Al2 Ba1 Ge2 La2 (Imm2, orthorhombic) was studied in DFT (r2SCAN), where its crystal density equals 5.21 g/cm³, its E$_{compound}$ − E$_{competing}$ phases equals 51 meV atom⁻¹, its atomisation energy per atom equals 4.24 eV/atom and its density of states at the Fermi level equals 0.54 per eV per atom.

BaCu4S3 (P4/mmm) was studied in DFT (r2SCAN), where its crystal density equals 5.88 g/cm³, its E$_{compound}$ − E$_{competing}$ phases equals 56 meV atom⁻¹ and its atomisation energy per atom equals 4.04 eV/atom.